First-principles data

Formula  Symmetry  System  Method  Remark  Result  experiment
La2S6W  R-3  -  PET-OMAD-S (machine-learned potential)  -  G_VRH 11.13 GPa; VRH Young's modulus 29.57 GPa; second-order elastic constant C11 61.84 GPa; second-order elastic constant C12 40.76 GPa; second-order elastic constant C13 15.82 GPa; second-order elastic constant C33 27.22 GPa  -
rock-salt MgSe  Fm-3m  -  PBEsol  -  G_VRH 44.36 GPa; VRH Young's modulus 108.4 GPa; second-order elastic constant C11 127.2 GPa; second-order elastic constant C12 33.96 GPa; second-order elastic constant C44 42.91 GPa  -
Ni2Si2Y  I4/mmm  -  PET-MAD-S 1.6 (machine-learned potential)  -  G_VRH 72.89 GPa; VRH Young's modulus 185.0 GPa; second-order elastic constant C11 234.0 GPa; second-order elastic constant C12 57.81 GPa; second-order elastic constant C13 102.8 GPa; second-order elastic constant C33 205.5 GPa  -
AlO3Sc  R32  -  MACE-MPA-0+D3(BJ) (machine-learned potential)  -  G_VRH 101.5 GPa; VRH Young's modulus 259.9 GPa; second-order elastic constant C11 363.8 GPa; second-order elastic constant C12 150.4 GPa; second-order elastic constant C13 116.3 GPa; second-order elastic constant C33 301.4 GPa  AlO3Sc (perovskite, Pnma): shear modulus 140 GPa (isotropic aggregate)
ZnHfO3  R3c  -  MACE-MPA-0+D3(BJ) (machine-learned potential)  -  G_VRH 78.67 GPa; VRH Young's modulus 195.5 GPa; second-order elastic constant C11 235.0 GPa; second-order elastic constant C12 71.65 GPa; second-order elastic constant C13 74.87 GPa; second-order elastic constant C33 224.8 GPa  -
CaMoSe2Cl  I-4m2  -  PET-OMat-S (machine-learned potential)  -  G_VRH 9.62 GPa; VRH Young's modulus 26.74 GPa; second-order elastic constant C11 43.54 GPa; second-order elastic constant C12 30.14 GPa; second-order elastic constant C13 37.44 GPa; second-order elastic constant C33 99.92 GPa  -
tetragonal PbTiO3  P4mm  -  PET-OMAD-S (machine-learned potential)  -  G_VRH 42.77 GPa; VRH Young's modulus 107.9 GPa; energy relative to the R3m phase -4.31 meV/atom; Hill-averaged Poisson ratio 0.262; vL (polycrystal) 4.080 km s⁻¹; S-wave velocity of the polycrystalline material 2.318 km s⁻¹  Young's modulus 81 GPa (298 K), Poisson's ratio 0.2 (perovskite, ceramic, approximate)
BGaP2  R3m  -  MACE-MPA-0 (machine-learned potential)  -  G_VRH 46.07 GPa; VRH Young's modulus 119.0 GPa; second-order elastic constant C11 143.5 GPa; second-order elastic constant C12 54.47 GPa; second-order elastic constant C13 64.00 GPa; second-order elastic constant C33 228.6 GPa  -
K2MgF4  I4/mmm  -  PET-MAD-S 1.6 (machine-learned potential)  -  G_VRH 30.73 GPa; VRH Young's modulus 77.54 GPa; second-order elastic constant C11 110.3 GPa; second-order elastic constant C12 27.04 GPa; second-order elastic constant C13 28.55 GPa; second-order elastic constant C33 99.25 GPa  -
AgF6InK2  Fm-3m  -  PET-OMat-S+D3(BJ) (machine-learned potential)  -  G_VRH 8.95 GPa; VRH Young's modulus 25.23 GPa; second-order elastic constant C11 79.34 GPa; second-order elastic constant C12 29.67 GPa; second-order elastic constant C44 3.77 GPa; Hill-averaged Poisson ratio 0.409  -
ordered ZnS0.5Se0.5  R3m  -  PBEsol  -  G_VRH 31.43 GPa; VRH Young's modulus 82.19 GPa; second-order elastic constant C11 121.1 GPa; second-order elastic constant C12 49.82 GPa; second-order elastic constant C13 42.52 GPa  -
ordered HgS0.25Se0.75  Cm  -  Stillinger-Weber (force field)  -  G_VRH 20.00 GPa; VRH Young's modulus 53.56 GPa; Hill-averaged Poisson ratio 0.339; vL (polycrystal) 3.176 km s⁻¹; S-wave velocity of the polycrystalline material 1.568 km s⁻¹; θD^el 174.0 K  -
As2Ga3P  Imm2  -  GFN1-xTB (tight binding)  -  G_VRH 31.86 GPa; VRH Young's modulus 81.31 GPa; Hill-averaged Poisson ratio 0.276; Vickers hardness predicted by an empirical model 4.811 GPa; vL (polycrystal) 4.731 km s⁻¹; S-wave velocity of the polycrystalline material 2.631 km s⁻¹  -
ordered W0.25Mo0.75N  P-3m1  -  PET-OMAD-S (machine-learned potential)  -  G_VRH 180.9 GPa; VRH Young's modulus 463.2 GPa; second-order elastic constant C11 539.1 GPa; second-order elastic constant C12 235.1 GPa; second-order elastic constant C13 241.6 GPa; second-order elastic constant C33 668.1 GPa  -
CrSiZn  C2  -  SevenNet-l3i5 (machine-learned potential)  -  G_VRH 40.92 GPa; VRH Young's modulus 110.5 GPa  -
AlP  Pa-3  -  MACE-MPA-0 (machine-learned potential)  -  G_VRH 40.90 GPa; VRH Young's modulus 105.4 GPa; second-order elastic constant C11 137.5 GPa; second-order elastic constant C12 55.95 GPa; second-order elastic constant C44 41.00 GPa  -
AlCuTi2  P4/mmm  -  EAM (force field)  doubtful: it relaxed to a cell whose proportions differ from the given one's by over 8%  G_VRH 36.79 GPa; VRH Young's modulus 98.61 GPa; second-order elastic constant C11 135.1 GPa; second-order elastic constant C12 90.16 GPa; second-order elastic constant C13 90.30 GPa; second-order elastic constant C33 117.0 GPa  -
Sn2Ge2SeS2Te  P1  -  MACE-MPA-0 (machine-learned potential)  -  G_VRH 10.48 GPa; VRH Young's modulus 26.43 GPa; frequency of the highest optical mode at Γ in the computed cell 252.8 cm^-1; configurational energy relative to the ordered Pm structure containing 67% unlike pairs 1.652 meV/atom; Hill-averaged Poisson ratio 0.260; vL (polycrystal) 2.539 km s⁻¹  -
Al2Ga2NP3  Pm  -  GFN1-xTB (tight binding)  -  G_VRH 39.09 GPa; VRH Young's modulus 99.61 GPa; frequency of the highest optical mode at Γ in the computed cell 424.6 cm^-1; total energy with respect to the C2-ordered phase 7.739 meV/atom; Hill-averaged Poisson ratio 0.274; Vickers hardness predicted by an empirical model 5.902 GPa  -
Al3As2Sb  I-4m2  -  PBEsol  -  G_VRH 34.99 GPa; VRH Young's modulus 89.04 GPa; second-order elastic constant C11 119.3 GPa; second-order elastic constant C12 27.83 GPa; second-order elastic constant C13 49.28 GPa  -
zincblende InN  -  -  PET-MAD-S 1.6 (machine-learned potential)  -  G_VRH 52.99 GPa; VRH Young's modulus 141.0 GPa; energy relative to wurtzite 14.26 meV/atom; Hill-averaged Poisson ratio 0.330; Vickers hardness predicted by an empirical model 8.002 GPa; vL (polycrystal) 5.521 km s⁻¹  InN (P63mc): Vickers hardness 11.2 GPa
Ag3Co  R-3m  -  MACE-MPA-0 (machine-learned potential)  -  G_VRH 31.78 GPa; VRH Young's modulus 86.10 GPa; second-order elastic constant C11 170.1 GPa; second-order elastic constant C12 88.84 GPa; second-order elastic constant C13 56.58 GPa; second-order elastic constant C33 152.2 GPa  -
In2GaPAs2  P3m1  -  PET-OMAD-S (machine-learned potential)  -  G_VRH 29.19 GPa; VRH Young's modulus 75.27 GPa; second-order elastic constant C11 104.5 GPa; second-order elastic constant C12 39.81 GPa; second-order elastic constant C13 33.58 GPa; second-order elastic constant C33 112.9 GPa  -
KS2Sb  R-3m  cell parameters taken from KYS2  PET-MAD-S 1.6+D3(BJ) (machine-learned potential)  -  G_VRH 26.30 GPa; VRH Young's modulus 65.91 GPa; second-order elastic constant C11 83.20 GPa; second-order elastic constant C12 23.93 GPa; second-order elastic constant C13 29.43 GPa; second-order elastic constant C33 68.73 GPa  -